{"compound": "InGaZnO4 in the amorphous phase", "system": "O atom (bonded to 1 In, 1 Ga and 2 Zn; to 1 Ga and 2 Zn without the defect; 2.83 Å from the defect) at interstitial H (charge -1; as H on metal; nearest metals In at 1.8 Å, Zn at 2.0 Å, In at 2.2 Å, In at 2.7 Å and Zn at 2.8 Å)", "method": "LAK on r2SCAN geometries", "remark": "such values missed their lab check; a learned potential made the glass; usually not the lowest form at this charge", "C_Q(¹⁷O) [MHz]": 3.22}